Computed values

Nb4TaC2N3 (P-6m2) was studied in DFT (PBEsol), where its lowest zone-center optical phonon frequency (negative if imaginary) equals 86.99 1/cm, its ρ_ab (phonon-limited, 300 K) equals 19.83 micro-ohm cm, its phonon resistivity ρ_ph parallel to c at room temperature equals 176.0 micro-ohm cm, its electron-phonon coupling constant λ equals 0.358 and its 300 K electron mean free path equals 5.593 nm.
Within HSE06 hybrid DFT, molybdenum disilicide (MoSi2) (P4/mmm) is found to have a density of states within about 0.2 eV of the Fermi energy of 0.517 states/eV per atom.
HfCu4ZnAl2 (P4/mmm) was studied in DFT (PBEsol), where its density of states within about 0.2 eV of the Fermi energy equals 0.309 states/eV per atom, its modulus of rigidity (Hill average) equals 60.62 GPa, its Hill Young's modulus E_H equals 158.4 GPa, its elastic stiffness coefficient c11 equals 233.5 GPa, its elastic stiffness coefficient c12 equals 61.60 GPa and its elastic stiffness coefficient c13 equals 114.8 GPa.
GaBP2 (P-4m2) (-1% uniaxial deformation along [001]) was studied in r2SCAN meta-GGA, where its ΔE vs. the undeformed cell equals 1.017 meV atom⁻¹ and its uniaxial stress (tension positive) equals -2.015 GPa.
YScSb2O8 (I-4m2) was studied in DFT-LDA, where its computed band-gap energy equals 2.40 eV.
Lu2AgC (R-3m) was studied in MACE-MPA-0 (machine-learned potential), where its elastic stiffness coefficient c44 equals 35.50 GPa, its isotropic Poisson ratio (VRH) equals 0.296, its longitudinal wave speed c_L in a polycrystal equals 3.533 km s⁻¹, its shear sound speed (polycrystalline) equals 1.903 km s⁻¹ and its Debye temperature derived from elastic moduli equals 234.8 K.
La2RuCuZn4 (Amm2) was studied in r2SCAN meta-GGA, where its V/N equals 19.4 Å³/atom.
MgHgS2 (P-4m2) (P = 4 GPa) was studied in PBE0@PBE, where its computed E_g^dir equals 2.997 eV.
Mg2Al2S3Te2 (P-3m1) (-2.4% (0001) biaxial strain) was studied in MACE-MPA-0+D3(BJ) (machine-learned potential), where its ΔE vs. the undeformed cell equals 10.38 meV atom⁻¹ and its average in-plane normal stress (+ tensile, − compressive) equals -3.043 GPa.
Experiment gives Ca2SnO4 (Pbam) a band gap of 5.05 eV. calcium orthostannate (Ca2SnO4) (Cmce) was studied in PBE0, where its computed band-gap energy equals 5.52 eV.
Within DFT (PBEsol), LuCoZn (Imma) is found to have a Debye temperature derived from elastic moduli of 304.1 K.
LiNi2Sb (Fm-3m) was studied in MS2, where its computed band-gap energy equals 0.00 eV.
Within DFT (PBEsol), TlHF2 (R-3m) (+0.5% uniaxial deformation along [0001]) is found to have a ΔE vs. the undeformed cell of 0.022 meV atom⁻¹ and a uniaxial stress (tension positive) of 0.077 GPa.
Within DFT (PBEsol), Sc4Nb4Sn3Ge (I4mm) (remark: without LO-TO splitting) is found to have an ω_max(Γ) of 253 1/cm.
MnCo4Pd (P2/m) was studied in DFT-LDA, where its net magnetic moment μ equals 1.72 μB per atom.
Within vdW-DF-C09, LaAg4 (I4/mmm) is found to have a computed band-gap energy of 0.00 eV.
Within r2SCAN meta-GGA, Heusler HfRu2Sn is found to have an isotropic Poisson ratio (VRH) of 0.265, a longitudinal wave speed c_L in a polycrystal of 5.506 km s⁻¹, a shear sound speed (polycrystalline) of 3.115 km s⁻¹ and a Debye temperature derived from elastic moduli of 406.1 K.
Within DFT (PBEsol), TaRuRhCu (Pmmm) is found to have a bulk modulus K of 261 GPa.
Within DFT (PBEsol), KRhF6 (R-3) is found to have a V/N of 14.8 Å³/atom.
Within evGW0@r²SCAN, Ga2TeS (P-3m1) (under +2.25% shear between [1-100] and [0001]) is found to have a computed band-gap energy of 1.85 eV.
TiAlB4 (P6/mmm) (superlattice, 2/2 stacking) was studied in DFT (PBEsol), where its ρ_ab (phonon-limited, 300 K) equals 9.946 micro-ohm cm, its phonon resistivity ρ_ph parallel to c at room temperature equals 17.39 micro-ohm cm, its electron-phonon coupling constant λ equals 0.314 and its 300 K electron mean free path equals 14.52 nm.
Within r2SCAN meta-GGA, BaAuP (I41md) (remark: without LO-TO splitting) is found to have an ω_max(Γ) of 271 1/cm.
Within BEEF-vdW, BaIn2Te2Se2 (C2) is found to have a V/N of 36.7 Å³/atom.
Within PET-OMAD-S (machine-learned potential), K4ZnSb2 (R-3m) (remark: without LO-TO splitting) is found to have an ω_max(Γ) of 282 1/cm.
Within DFT (PBEsol), ZnCd2HgS4 (P-42m) is found to have a computed E_g^dir of 0.715 eV.
Within DFT (PBEsol), MgCd3O4 (Pmmm) is found to have a formation energy of -1.44 eV per atom.
Within PET-OMat-S (machine-learned potential), Mg2SeTe (R-3m) (+1% uniaxial deformation along [1-100]) is found to have a V/N of 23.9 Å³/atom.
Within HSEsol+SOC, Pb3GeS4 (R-3m) (using the Pb3SnS4 cell parameters) is found to have a computed E_g^dir of 0.421 eV.
Hf2N2Se (P-3m1) was studied in r2SCAN meta-GGA, where its computed band-gap energy equals 0.94 eV.
CoNi2In3 (P4/mmm) was studied in r2SCAN meta-GGA (remark: without LO-TO splitting), where its ω_max(Γ) equals 191 1/cm.
Within DFT (PBEsol), Sc6Sb2PS3 (C2/m) is found to have a V/N of 19.6 Å³/atom.
Within SevenNet-l3i5 (machine-learned potential), Sc2PbSnO6 (R3) (+1% (0001) biaxial strain) is found to have a V/N of 13.6 Å³/atom.